Simulation summary

[SevenNet-l3i5 (machine-learned potential)] Cu2AuSn [Fm-3m]: formation energy = 0.00 eV/atom
[PBEsol] monoclinic SnPtCo2O4 [C2/m, No. 12], +0.8% (001) biaxial strain: longest distance from Co to its first shell of neighbours = 1.923 Å, strain normal to the (001) plane = -0.744 %